Simulation summary

At the DFT (r2SCAN) level, GaAlNAs [P222_1] (+1% biaxial strain in the (010) plane) shows a longest distance from Ga to its first shell of neighbours of 2.110 Å and a strain normal to the (010) plane of -1.078 %.
According to DFT (r2SCAN), Al3GaO4 [P1] (-1.2% uniaxial strain along [001]) has a longest distance from Ga to its first shell of neighbours of 1.943 Å and a mean transverse strain of 0.393 %.
At the hybrid DFT (HSE06) level, Ga5AlP4Sb2 [Pmm2] (-0.75% biaxial strain in the (001) plane) shows a longest distance from Ga to its first shell of neighbours of 2.601 Å and a strain normal to the (001) plane of 0.647 %.
At the DFT (r2SCAN) level, Fe2Al3Ga [C2] (+1% biaxial strain in the (001) plane) shows a longest distance from Ga to its first shell of neighbours of 2.721 Å and a strain normal to the (001) plane of -0.470 %.
At the DFT (r2SCAN) level, MgGa4O7 [C2/c] (at 6 GPa) shows a longest distance from Ga to its first shell of neighbours of 1.867 Å and a change in volume of -4.346 %.
According to DFT (PBEsol), In2AlGaSe4 [P1] (+0.8% biaxial strain in the (001) plane) has a longest distance from Ga to its first shell of neighbours of 2.456 Å and a strain normal to the (001) plane of -0.679 %.
At the DFT (r2SCAN) level, CsGaSe2 [C2/c] (at 1 GPa) shows a longest distance from Ga to its first shell of neighbours of 2.414 Å and a change in volume of -6.379 %.
According to DFT (r2SCAN), BiGaO3 [Pcca] (+0.75% biaxial strain in the (010) plane) has a longest distance from Ga to its first shell of neighbours of 1.870 Å and a strain normal to the (010) plane of -0.643 %.
According to DFT (r2SCAN), ScGaAl2N4 [Cmmm] (at 12 GPa) has a longest distance from Ga to its first shell of neighbours of 2.048 Å and a change in volume of -4.309 %.
According to DFT (r2SCAN), CaGaAlSe2S2 [P2_1] has a longest distance from Ga to its first shell of neighbours of 2.430 Å.
According to hybrid DFT (HSE06), Cu2Ga2STe3 [C2] (+2% biaxial strain in the (001) plane) has a longest distance from Ga to its first shell of neighbours of 2.651 Å and a strain normal to the (001) plane of -1.729 %.
At the hybrid DFT (HSE06) level, In3GaSeS3 [Pm] (-3% biaxial strain in the (001) plane) shows a longest distance from Ga to its first shell of neighbours of 2.680 Å and a strain normal to the (001) plane of 0.829 %.
At the hybrid DFT (HSE06) level, Ag2InGaSeTe3 [P1] shows a longest distance from Ga to its first shell of neighbours of 2.643 Å.
According to DFT (r2SCAN), orthorhombic lanthanum gallate (-0.75% biaxial strain in the (001) plane) has a longest distance from Ga to its first shell of neighbours of 1.975 Å and a strain normal to the (001) plane of 0.588 %.
At the DFT (r2SCAN) level, Sc2GaN3 [Immm] (+1.2% biaxial strain in the (001) plane) shows a longest distance from Ga to its first shell of neighbours of 2.273 Å and a strain normal to the (001) plane of -0.557 %.
According to DFT (r2SCAN), In2Ga2PSb3 [Cm] (at 1.5 GPa) has a longest distance from Ga to its first shell of neighbours of 2.662 Å and a change in volume of -2.598 %.